First-principles data

Crystal, Case, Functional, Remark, Gibbs energy change under standard-state conditions at 25 °C [kJ mol⁻¹]
"aqueous conversion of [WO2(C3H3O4)2(H2O)] (distorted octahedral, singlet, ligand bound by 3 carboxyl O, protonated at carboxyl O ×2) to [WO(C3H2O4)(C3H3O4)(OH)] (octahedral, singlet, ligand bound by 4 carboxyl O, protonated at carboxyl O)", "balanced by liquid water; ligand, in any protonation state: malonate", LC-ωPBE-D3(BJ)/SMD//B3LYP-D4 with no outer waters, not checked against measurements, -7.8
"aqueous conversion of [In(C8H5O4)(OH)(H2O)4]⁺ (octahedral, singlet, ligand bound by 1 carboxyl O, protonated at carboxyl O) to [In(C8H5O4)(OH)(H2O)3]⁺ (octahedral, singlet, ligand bound by 2 carboxyl O, protonated at carboxyl O)", "balanced by liquid water; ligand, in any protonation state: phthalate", PBE0-D3(BJ)/SMD//B3LYP-D4 with no outer waters, not checked against measurements, -1.1
"the aqueous conversion of [TiO(C2O4)(OH)2]²⁻ (distorted square pyramidal, singlet, ligand bound by 2 carboxyl O) to [TiO(C2O4)(OH)2(H2O)]²⁻ (octahedral, singlet, ligand bound by 2 carboxyl O)", "balanced by liquid water; ligand, in any protonation state: oxalate", LC-ωPBE-D3(BJ)/SMD//B3LYP-D4 with no outer waters, not checked against measurements, 24.5
"the aqueous conversion of [Cu(C5H8NO2)(H2O)] (distorted T-shaped, singlet, ligand bound by 1 amine N and 1 carboxyl O) to [Cu(C5H8NO2)(H2O)3] (seesaw, singlet, ligand bound by 1 amine N)", "balanced by liquid water; ligand, in any protonation state: L-prolinate", r2SCAN-D4/SMD//B3LYP-D4 with no outer waters, not checked against measurements, 25.4